Calculated properties

Calculations on Sb on Zr's site in Pb2ZrTiO6 (R3m) with DD-RSH-CAM (remark: this charge state isn't settled) yield a distance from the Sb atom to its nearest neighbour, O (charge +1) of 1.94 Å, a displacement of the Sb atom from the lattice site (charge +1) of 0.19 Å, a distance from the Sb atom to its nearest neighbour, O (charge -1) of 1.97 Å and a displacement of the Sb atom from the lattice site (charge -1) of 0.32 Å.